4H-SiC in P63mc, P on Si's site next to interstitial H, in its lowest form at each charge by DD-r²SCAN (remark: not checked against measurements) => lowest principal elastic dipole moment at charge 0 (positive sign: defect expands the lattice) -1.6 eV, intermediate eigenvalue of the elastic dipole tensor in charge state 0 (positive for lattice expansion) 0.1 eV, maximum eigenvalue of the elastic dipole tensor P_ij for q = 0 (positive = expansive) 2.1 eV
amorphous In₂O₃ (a-In₂O₃), O atom (bonded to 4 In; 3.37 Å from the defect) at an O vacancy holding one H (charge +1; as H on metal; the missing O was bonded to 4 In; nearest metals In at 2.2 Å, In at 2.2 Å, In at 2.4 Å, In at 2.6 Å and In at 3.6 Å) by r²SCAN (remark: not checked against measurements; a learned potential made the glass; includes a lasting rearrangement of the glass; without the cell's charged background, about 0.2 eV higher per unit of positive charge; with the core hole its sign may differ) => O 1s binding energy shift in the initial-state approximation, relative to the O mean in the pristine film 0.31 eV, O 1s binding energy shift in the initial-state approximation, relative to the same atom without the defect 0.30 eV
a-In-Ga-O (cation ratio In:Ga = 3:1), O atom (bonded to 4 In; 3.68 Å from the defect) at an O vacancy (charge +2; the missing O was bonded to 3 In; nearest metals In at 2.2 Å, In at 2.3 Å, In at 2.3 Å, In at 3.6 Å and In at 3.6 Å) by r²SCAN (remark: not checked against measurements; a learned potential made the glass; without the cell's charged background, about 0.2 eV higher per unit of positive charge; with the core hole its sign may differ) => O 1s binding energy shift in the initial-state approximation, relative to the O mean in the pristine film 0.37 eV, O 1s binding energy shift in the initial-state approximation, relative to the same atom without the defect 0.27 eV
gaseous MoO(OMe), name: methoxooxomolybdenum by ωB97M-V//ωB97X-D3(BJ) (remark: the doublet is spin-contaminated, so the true gap may differ much) => doublet-state electronic energy with respect to the quartet state 0.50 eV
bilayer BN (0° twist, sliding from Ab Bc to Ab Ca), -4% in-plane biaxial strain, sites labeled bottom to top, uppercase for anions and lowercase for cations by optB86b-vdW (remark: not checked against measurements; sensitive to the choice of valence shells) => interlayer binding energy E_b 25.15 meV/Å², sliding barrier ΔE 3.69 meV per unit cell, activation energy per unit area for layer sliding 0.734 meV/Å², interlayer shear strength 262 MPa
the gas-phase dissociative ionization e⁻ + MgBr(NH2) → Mg(NH2)⁺ + Br + 2 e⁻ by ωB97M-V//ωB97X-D3(BJ) (remark: not checked against measurements) => thermochemical threshold at 0 K 11.24 eV
trigonal Ta₂N (ditantalum nitride) in P3̄1m, Mnᵢ migration by r²SCAN (remark: not checked against measurements) => E_m in the (001) plane 1.04 eV, barrier to long-range 3D migration 1.31 eV, solution energy at the highest saddle point, relative to bulk Mn 6.70 eV, energy cost of the true interstitial over the most stable form, where it replaces a host atom on its site 0.03 eV, migration barrier for purely interstitial diffusion, without occupying a host lattice site 1.01 eV
gaseous Ir(PH3), name: (phosphine)iridium by binary-encounter-Bethe (BEB) theory on Hartree-Fock orbitals with an ωB97M-V threshold (remark: not checked against measurements; Hartree-Fock's electronic state may differ from DFT's) => maximum total EI cross section 12.1 Å², electron energy at the peak of the ionisation cross section 62 eV
single-silanol-terminated (101) surface of α-cristobalite SiO₂ with a hydroxyl density of 4.9 nm⁻², etch step (*CH2)SiF2(CH3) + HF(g) + NH3(g) → *CH3 + NH3(g) + SiF3(CH3)(g) (HF breaking the last Si-C back bond, with NH3 as the proton's relay), computational cell spanning 1.63 nm² in the surface plane by rev-vdW-DF2//r²SCAN+rVV10 (remark: r2SCAN+rVV10 missed its lab check on barriers; a higher saddle may lie on the way; the saddle covers only a later part of the step) => barrier height relative to the separated reactants 0.04 eV
the gas-phase reaction Rh(MeCp)(C2H4)2 → Rh(C2H4)2 + MeCp by PBE0-D3(BJ) (remark: not checked against measurements) => ΔH_diss(298 K) of the bond 323.3 kJ/mol, reaction entropy at a temperature of 298 K and a pressure of 1 bar 208 J/(mol K)
bare α-Al2O3(0001), surface Al atom (bonded to 3 O, and to Br of the adsorbate; 0.5 Å above the adsorbate-free surface's top heavy atom) beside reacted HBr (split into Br (on Al) and H (on O)), coverage 0.73 per nm² by r²SCAN on r²SCAN+rVV10 geometries (remark: other products may be lower) => ground-state Bader charge of Al 2.45 e, q_Bader(Al) with the core hole (hole charge included) 2.80 e
fluorinated anatase TiO2(101), with 10.3 F per nm², ligand transfer F* + SiCl2(CH3)2 → Cl* + SiFCl(CH3)2, which hands Cl to a top Ti atom (originally bonded to 4 O and 2 F), 1.16 nm² cell by r²SCAN+rVV10 => Bader charge of the reacting Ti atom in the activated complex 2.38 e, Bader charge of the reacting F atom in the activated complex -0.78 e, Bader charge of the reacting Si atom in the activated complex 2.95 e, Bader charge of the reacting Cl atom in the activated complex -0.61 e
CHC adlayer on Si-terminated CoSi₂(111), 1.12 nm² of surface per periodic cell by rev-vdW-DF2 => eΦ at an adsorbate coverage of 8.1 per nm² 2.99 eV, mean Bader charge per adsorbate at 8.1 per nm² -0.97 e
Si (silicon) in Fd3̄m, ordered alloy with Be substituting for 1 of 16 Si atoms, cell formula Si₁₅Be, SG F4̄3m, charge 0, tensile axis [111], other σ_ij = 0 by GGA-PBEsol (remark: not checked against measurements; earlier instabilities weren't tested) => ideal tensile strength σ_ideal at the first Cauchy stress maximum 21.0 GPa, engineering strain at the peak of the tensile stress–strain curve 22.5 %, relative change in ideal tensile strength (ITS) compared with the undoped material 3.9 %
interstitial H in amorphous In-Zn oxide (In:Zn = 5:1), mean over O sites bonded to 2 In + 1 Zn by r²SCAN (remark: a learned potential made the glass; not checked against measurements) => relative site energy versus the average O site (q = +1) -0.30 eV
loss of one CH₃C(CH₂)CH₃ ligand from Ti(CH₃C(CH₂)CH₃)(CH₃)Cl₂* to form Ti(CH₃)Cl₂* and CH₃C(CH₂)CH₃* on aluminum-terminated Al₃Ti(110) by optB88-vdW//rev-vdW-DF2 (remark: this method puts whole depositions too far uphill) => reaction energy relative to isolated adsorbed species, without coadsorbate interactions 0.15 eV
wurtzite AlN in P63mc, Ge on Al's site, charge 0, spin 1/2, about Cs symmetry, nucleus: Al with 4 N at 1.86 to 1.89 Å, 3.2 Å from the atom with the most spin by PBEsol on HSE06 geometries (remark: this charge is never the stable one) => ²⁷Al quadrupolar coupling constant 1.57 MHz, Voronoi atomic spin population ρ 0.014 electrons
gas-phase reaction TaF4(NEt2) → TaF4 + NEt2 by a collision-limit estimate on ωB97M-V//PBE0-D3(BJ) (remark: not checked against measurements) => upper bound on log10(k∞/s⁻¹) at 200 °C -19.0, upper bound on log10(k∞/s⁻¹) at 300 °C -12.2, upper bound on log10(k∞/s⁻¹) at 400 °C -7.5
Ce-doped SnO₂ (P42/mnm, 3.12% of Sn sites substituted, 8.6×10²⁰ cm⁻³), periodic dopants in the neutral charge state, lattice vectors of the r2SCAN-relaxed undoped host, spin-orbit effects omitted by TASK on r²SCAN geometries (remark: not checked against measurements) => dopant scattering strength for electrons 1.28 eV from the band edge at scattering vector 0.66 Å⁻¹, as rms matrix element times cell volume 43 eV Å³
In-Ga-Zn oxide (amorphous, 4:2:3 metal atomic ratio), O atom (bonded to 3 In and 1 Zn; 2.42 Å from the defect) at an O vacancy (charge +2; the missing O was bonded to 2 In and 2 Zn; nearest metals In at 2.2 Å, Zn at 2.3 Å, Zn at 2.4 Å, In at 2.5 Å and In at 3.4 Å) by r²SCAN (remark: not checked against measurements; a learned potential made the glass; without the cell's charged background, about 0.2 eV higher per unit of positive charge; with the core hole its sign may differ) => O 1s binding energy shift in the initial-state approximation, relative to the O mean in the pristine film 0.27 eV, O 1s binding energy shift in the initial-state approximation, relative to the same atom without the defect 0.51 eV
gas-phase ion-pair formation e⁻ + SiH2(iBu) → SiH(iBu)⁺ + H⁻ + e⁻ by PBE0-D3(BJ)//ωB97X-D3(BJ) (remark: not checked against measurements) => thermochemical threshold at 0 K 9.91 eV
In-Ga-Zn oxide (amorphous, 1:2:1 metal atomic ratio), O atom (bonded to 1 In and 2 Ga at 1.86 to 2.14 Å), non-defective cell, melt-quench realization 4 by LAK on r²SCAN geometries (remark: such values missed their lab check; a learned potential made the glass) => NQCC C_Q for ¹⁷O 6.12 MHz
Ir₂₀Si₈₀ (amorphous), melt-quench model, fixed atomic positions by r²SCAN + Kubo-Greenwood on PBEsol geometries (remark: this method missed its lab check on glasses; the true value may be far higher, owing to localization; such Si-rich glasses come out far too low; not fully relaxed; a learned potential made the glass) => residual resistivity 365 uOhm cm
activated complex in the gas-phase protolytic reaction between SiHCl₃ and H₂O₂ that yields SiCl₃OOH and H₂, singlet PES by ωB97X-D3(BJ) => d(Si–H) of the breaking bond 1.69 Å, Si-H Mayer bond order (breaking bond) 0.55, d(H–O) of the breaking bond 1.15 Å, H-O Mayer bond order (breaking bond) 0.49, Si-O distance (forming bond) 1.80 Å, Mayer's bond order for the nascent silicon-oxygen bond 0.86
MeCHO adsorbed on TiN(111), with a full layer of O in the places of the next N, 1.08 intact molecules per nm² by rev-vdW-DF2 (remark: an idealized termination; a bond of the surface opens) => shortest O_ads–Ti_surf bond distance 1.96 Å
amorphous InGaZnO4 of low density (5.53 g/cm³), Ga atom (with a share of the trapped electrons; neighbours O at 1.87, 1.87 and 1.88 Å; nearest metal In at 2.60 Å; 3.42 Å from the defect) at interstitial H (charge -1; as a hydroxyl; nearest metals Zn at 2.3 Å, In at 2.6 Å, Zn at 2.9 Å, In at 2.9 Å and Ga at 2.9 Å) by HSE06 ΔSCF on r²SCAN geometries (remark: not checked against measurements; a learned potential made the glass; metals trap two of the electrons, and in HSE06 such forms are almost never as stable as charge +1; without the cell's charged background, about 0.2 eV higher per unit of positive charge) => Ga 2p core-level binding energy shift relative to the Ga average in the defect-free film -0.32 eV
Nb(110) with its terrace covered by 3.3 Cl per nm², etch step *NbOCl + *Cl → NbOCl2(g) (the Nb is an adatom, and takes Cl from the terrace), simulation cell with a 1.23 nm² cross-section parallel to the surface by RPBE//r²SCAN+rVV10 (remark: not checked against measurements; the open-shell product is less sure) => effective activation energy E_a,eff (largest uphill climb from any state to a later one, desorption included) 3.40 eV
perovskite-type GdScO₃, (001) film, +1% epitaxial strain, P21/m structure, pseudocubic cell with a ≤ b by PBEsol on r²SCAN+rVV10 geometries (remark: not checked against measurements) => avg. O Born effective charge (BEC, aa component) -2.70 e, mean Born effective charge Z*_bb of O -2.48 e, mean oxygen Born dynamical charge along c -2.72 e
hexagonal NbN (niobium mononitride) in P6̄m2, Coᵢ migration by r²SCAN (remark: not checked against measurements) => barrier to long-range 3D migration 3.68 eV, solution energy at the highest saddle point, relative to bulk Co 9.71 eV
In-Ga-Zn oxide (amorphous, 2:1:3 metal atomic ratio), Zn atom (bonded to 4 O; 3.25 Å from the defect) at an O vacancy holding one H (charge -1; as H on metal; the missing O was bonded to 2 In, 1 Ga and 1 Zn; nearest metals In at 2.1 Å, Zn at 2.1 Å, Ga at 2.1 Å, In at 2.2 Å and Zn at 3.3 Å) by r²SCAN (remark: such values missed their lab check; a learned potential made the glass; metals trap two of the electrons, and in HSE06 such forms are almost never as stable as charge +1; includes a lasting rearrangement of the glass; the sign means little, as η is near 1) => ⁶⁷Zn NMR quadrupolar coupling parameter C_Q 19.3 MHz, electric field gradient asymmetry parameter 0.92
reaction of HF with SiH(OH)(SiH₃)₂ in water to give SiHF(SiH₃)₂ and H₂O, pure water as a continuum only, non-dissociated solutes at 1 mol/L by PBE0-D3(BJ)/SMD//B3LYP-D4 (remark: checked against only a few measurements; the continuum hydrates HF too weakly) => free-energy change ΔG from reactants to products at 25 °C -29.0 kJ/mol
HfO₂/SiO₂/Si(001) stack with Al doping in the dielectric, Si atom (bonded to 1 H at 1.48 Å, 1 O at 1.64 Å and 2 Si at 2.33 Å; 0.6 Å into the Si from the Si/SiO2 interface at the channel's upper face) in a stack by r²SCAN ΔSCF on HSE06 geometries (remark: atoms' shifts narrowly missed their lab check; one small model of the interface; the frozen core made Si's shifts 12% too large in test molecules) => Si 2p chemical shift from the average binding energy in the bulk-like region of the elemental Si 0.94 eV